crystal & functional & result \\
\hline
α-GaGeTe(0001) on top of cubic GaAs(111)A, fit 2 & r²SCAN+rVV10 & work of separation (WoS) 0.366 J/m²; minimum distance across the interface d$_{min}$ 3.14 angstrom; interfacial dipole energy -0.531 eV \\
Cmcm NbB(010) on R-3m Bi2Te2Se(0001) & r²SCAN+rVV10 & minimum distance across the interface d$_{min}$ 2.76 angstrom; interfacial dipole energy -0.354 eV \\